Computed values

r²SCAN+rVV10 predicts that defect chalcopyrite CdAl2Te4 (I-4) (+1.5% biaxial strain in the (001) plane) (remark: doubtful) has an electron band mass of 0.32 m₀.

rev-vdW-DF2 gives SnGeC2 (Cm) (+1% biaxial strain in the (001) plane) an electron band mass of 0.22 m₀.